rutile SnO2 (P42/mnm), Ga on Sn's site next to Ta on Sn's site, in its lowest form at each charge by DD-r2SCAN (remark: not checked against measurements) → relaxation volume at charge +1, Fermi level at the top of the valence band -5.0 Å^3, relaxation volume in charge state +1 with the Fermi level at the conduction band minimum 3.7 Å^3
wurtzite GaN (P63mc), Mn on Ga's site next to O on N's site, in its lowest form at each charge by DD-r2SCAN (remark: not checked against measurements) → relaxation volume at charge +1, Fermi level at the top of the valence band 2.0 Å^3, relaxation volume in charge state +1 with the Fermi level at the conduction band minimum 8.0 Å^3, biaxial strain coefficient of the formation energy ((001) plane, tensile strain positive) in charge state +1, Fermi energy at the valence-band maximum -138 meV/%, strain derivative of the defect formation energy for uniaxial stress along [100] (tensile strain positive), charge state +1, EF at the VBM, minimum over defect orientations -59 meV/%, strain coefficient of the formation energy (tension positive) for uniaxial loading along [100] with free lateral relaxation, most positive over orientations, charge +1, Fermi level at EV -40 meV/%
β-Si3N4 (P63/m), Fe on Si's site, in its lowest form at each charge by DFT-r2SCAN (remark: the spin is unsure; a doubtful electronic state; not checked against measurements) → relaxation volume in charge state 0 5.1 Å^3
alpha-aluminium oxide (R-3c), pair made of a Hf dopant on an Al site and a Hf dopant on an Al site, most favourable atomic arrangement for each defect charge by DFT-r2SCAN (remark: the spin is unsure; not checked against measurements) → relaxation volume in charge state 0 23.2 Å^3
monoclinic hafnium dioxide, pair made of an In dopant on a Hf site and a missing O atom, most favourable atomic arrangement for each defect charge by DFT-r2SCAN (remark: not checked against measurements) → relaxation volume at charge -1, Fermi level at the top of the valence band 1.3 Å^3, relaxation volume in charge state -1 with the Fermi level at the conduction band minimum 0.4 Å^3, biaxial strain coefficient of the formation energy ((001) plane, tensile strain positive) in charge state -1, Fermi energy at the valence-band maximum -12 meV/%, dE_f/dε (uniaxial stress ∥ [100], tensile ε > 0, q = -1, EF = E_VBM) -15 meV/%
rutile GeO2 (P42/mnm), Tc on Ge's site, in its lowest form at each charge by DFT-HSE06 (remark: not checked against measurements) → relaxation volume at charge +1, Fermi level at the top of the valence band 4.4 Å^3, relaxation volume in charge state +1 with the Fermi level at the conduction band minimum 12.9 Å^3
Nb (Im-3m), Sn on Nb's site next to a vacancy of Nb, in the lowest form on its migration path by RPBE (remark: a rival form or path lies close; the same calculation in PBEsol missed its lab check) → relaxation volume -4.6 Å^3
cobalt monoaluminide (CoAl) (Pm-3m), one P atom captured by the Al monovacancy, P with 8 Co and 6 Al neighbors by DFT-r2SCAN (remark: run without spin, though r2SCAN would give the crystal moments; rough, from a coarse k-mesh) → relaxation volume -2.6 Å^3
monoclinic zirconium oxide (P21/c), pair made of a La dopant on a Zr site and a N dopant on an O site, most favourable atomic arrangement for each defect charge by DFT-r2SCAN (remark: not checked against measurements) → relaxation volume at charge +1, Fermi level at the top of the valence band 17.1 Å^3, relaxation volume in charge state +1 with the Fermi level at the conduction band minimum 17.2 Å^3
cubic indium sesquioxide, pair made of a Mo dopant on an In site and an O self-interstitial, most favourable atomic arrangement for each defect charge by DFT-HSE06 (remark: not checked against measurements) → relaxation volume in charge state 0 1.7 Å^3
α-quartz SiO2 (P3221), Al on Si's site next to As on Si's site, in its lowest form at each charge by HSEsol (remark: the pair may not be bound; not checked against measurements) → relaxation volume at charge -2, Fermi level at the top of the valence band 25.9 Å^3, relaxation volume in charge state -2 with the Fermi level at the conduction band minimum -7.5 Å^3, biaxial strain coefficient of the formation energy ((001) plane, tensile strain positive) in charge state -2, Fermi energy at the valence-band maximum -67 meV/%, strain derivative of the defect formation energy for uniaxial stress along [100] (tensile strain positive), charge state -2, EF at the VBM, minimum over defect orientations -49 meV/%, strain coefficient of the formation energy (tension positive) for uniaxial loading along [100] with free lateral relaxation, most positive over orientations, charge -2, Fermi level at EV -12 meV/%
wurtzite BeO (P63mc), F on O's site next to Li on Be's site, in its lowest form at each charge by HSEsol (remark: not checked against measurements) → relaxation volume at charge +1, Fermi level at the top of the valence band 6.2 Å^3, relaxation volume in charge state +1 with the Fermi level at the conduction band minimum 14.1 Å^3, biaxial strain coefficient of the formation energy ((001) plane, tensile strain positive) in charge state +1, Fermi energy at the valence-band maximum -137 meV/%, strain derivative of the defect formation energy for uniaxial stress along [100] (tensile strain positive), charge state +1, EF at the VBM, minimum over defect orientations -56 meV/%, strain coefficient of the formation energy (tension positive) for uniaxial loading along [100] with free lateral relaxation, most positive over orientations, charge +1, Fermi level at EV -48 meV/%
w-aluminium nitride, pair made of a Si dopant on an Al site and an Y dopant on an Al site, most favourable atomic arrangement for each defect charge by DFT-r2SCAN (remark: not checked against measurements) → relaxation volume at charge -1, Fermi level at the top of the valence band 14.2 Å^3, relaxation volume in charge state -1 with the Fermi level at the conduction band minimum 7.5 Å^3, biaxial strain coefficient of the formation energy ((001) plane, tensile strain positive) in charge state -1, Fermi energy at the valence-band maximum -385 meV/%, strain derivative of the defect formation energy for uniaxial stress along [100] (tensile strain positive), charge state -1, EF at the VBM, minimum over defect orientations -174 meV/%, strain coefficient of the formation energy (tension positive) for uniaxial loading along [100] with free lateral relaxation, most positive over orientations, charge -1, Fermi level at EV -88 meV/%
zinc-blende ZnS (F-43m), Pb on Zn's site, in its lowest form at each charge by DFT-r2SCAN (remark: not checked against measurements) → relaxation volume in charge state 0 24.1 Å^3, slope of the defect formation energy versus biaxial strain in the (001) plane (tensile positive) for charge state 0 -95 meV/%, dE_f/dε (uniaxial stress ∥ [110], tensile ε > 0, q = 0) -49 meV/%
CuAu-I ordered InGaAs2 (P-4m2), Te on As's site next to a vacancy of In, an ordered alloy, in its lowest form at each charge by DFT-r2SCAN (remark: not checked against measurements) → relaxation volume at charge -2, Fermi level at the top of the valence band -15.4 Å^3, relaxation volume in charge state -2 with the Fermi level at the conduction band minimum -46.2 Å^3, biaxial strain coefficient of the formation energy ((001) plane, tensile strain positive) in charge state -2, Fermi energy at the valence-band maximum 151 meV/%, min. dE_f/dε over orientations (uniaxial stress ∥ [100], tetragonal cell, tensile ε > 0, q = -2, EF = E_VBM) 68 meV/%, max. dE_f/dε over orientations (uniaxial stress ∥ [100], tetragonal cell, tensile ε > 0, q = -2, EF = E_VBM) 81 meV/%
4H-carborundum, pair made of an As dopant on a Si site and a N interstitial defect, most favourable atomic arrangement for each defect charge by DFT-HSE06 (remark: not checked against measurements) → relaxation volume at charge +1, Fermi level at the top of the valence band 13.1 Å^3, relaxation volume in charge state +1 with the Fermi level at the conduction band minimum 13.4 Å^3, biaxial strain coefficient of the formation energy ((001) plane, tensile strain positive) in charge state +1, Fermi energy at the valence-band maximum -409 meV/%, strain derivative of the defect formation energy for uniaxial stress along [100] (tensile strain positive), charge state +1, EF at the VBM, minimum over defect orientations -219 meV/%, strain coefficient of the formation energy (tension positive) for uniaxial loading along [100] with free lateral relaxation, most positive over orientations, charge +1, Fermi level at EV -47 meV/%